Calculated properties

Crystal  System  Method  Remark  Result
reaction Ru(hfac)2(CO)2* → Ru(hfac)2(CO)* + CO* on Ru(0001) precovered with 5.0 H per nm²  1.59 nm² cell, hfac: hexafluoroacetylacetonate  rev-vdW-DF2  this method missed its lab check on clean surfaces' barriers; the search may have missed a lower arrangement of the layer  E_a from the adsorbed reactant 0.24 eV; transition-state energy relative to that on the clean surface, both referenced to the gas phase 0.17 eV
surface reaction Mo((CH3)3CN)2Cl2(a) → Mo((CH3)3CN)Cl2(a) + (CH3)3CN(a) on Mo(110) with a preadsorbed H density of 11.4 nm⁻²  surface cell area 1.75 nm²  RPBE//rev-vdW-DF2  -  E_a from the adsorbed reactant 0.92 eV; apparent activation barrier, referenced to the gas-phase reactant 0.04 eV; transition-state energy relative to that on the clean surface, both referenced to the gas phase 1.61 eV
the reaction HCHO* → CH2* + O* on Rh(111) precovered with 2.5 Me-amd per nm²  1.57 nm² cell, Me-amd: N,N'-dimethylacetamidinate  optB88-vdW//rev-vdW-DF2  the same calculation in rev-vdW-DF2 missed its lab check on clean surfaces' barriers  E_a from the adsorbed reactant 1.14 eV; reverse activation barrier from the separately adsorbed products 1.27 eV
dissociation of adsorbed CH3CH2I into adsorbed CH2CH2I and H on CH2CHCH2-precovered Ir(111) (2.9 CH2CHCH2 per nm²)  surface cell area 1.03 nm²  optB88-vdW//rev-vdW-DF2  the same calculation in rev-vdW-DF2 missed its lab check on clean surfaces' barriers; the layer rearranges into a higher form than its reference, and a lower one may exist; further bonds break past the saddle  E_a from the adsorbed reactant 0.45 eV; reverse activation barrier from the separately adsorbed products 0.23 eV; transition-state energy relative to that on the clean surface, both referenced to the gas phase 0.54 eV
elementary step MoO2Cl2* → MoOCl2* + O* on the Si termination of tetragonal MoSi2(112) at 7.3 nm⁻² H precoverage  surface cell area 1.24 nm²  r2SCAN+rVV10//rev-vdW-DF2  the same calculation in rev-vdW-DF2 missed its lab check on clean surfaces' barriers; the surface itself rearranges; the layer rearranges into a higher form than its reference, and a lower one may exist; an adsorbed state may be short-lived; it may split as it lands  E_a from the adsorbed reactant 0.78 eV
HN(CH3)2* → N(CH3)2* + H* step on Al-terminated D0₂₃-ZrAl3(110)  -  r2SCAN+rVV10//rev-vdW-DF2  the same calculation in rev-vdW-DF2 missed its lab check  E_a from the adsorbed reactant 1.19 eV; apparent activation barrier, referenced to the gas-phase reactant -0.16 eV